r2SCAN on r2SCAN+rVV10 geometries gives a surface Ge atom (bonded to 3 Ge, and to Ti of the adsorbate; 0.3 Å below the adsorbate-free surface's top heavy atom) beside intact adsorbed Ti(NMe2)4 on bare Ge(100) p(2×2) surface with tilted dimers (0.78 nm⁻² coverage) an atoms-in-molecules (AIM) charge on Ge in the ground state of -0.25 e and a final-state Bader charge of Ge, including the core-hole charge of -0.51 e.